hydroxylated monoclinic ZrO2(-111), with 4.5 bridging OH per nm², reaction O-H* + HfCl4 → O-HfCl3* + HCl at a full inhibitor layer of butylphosphonic acid (bound by BuPO3H2 + OH* → PC4H10O3* + H2O; 4.5 per nm²), 1.33 nm² cell, gas at 10 Pa
functional: transition-state theory on optB88-vdW//r2SCAN+rVV10
remark: not checked against measurements; from a constrained structure, not a true saddle; the reference layer relaxed to a lower form; with estimated vibrations
log10 of the rate constant from the adsorbed state in s⁻¹ at 250 °C: -33.8

EtI adsorbed on hydroxylated α-Al2O3(0001), with 15.3 bridging OH per nm², non-dissociative adsorption, θ = 0.73 nm⁻²
functional: r2SCAN+rVV10
remark: not checked against measurements
adsorption energy (negative if bound): -0.53 eV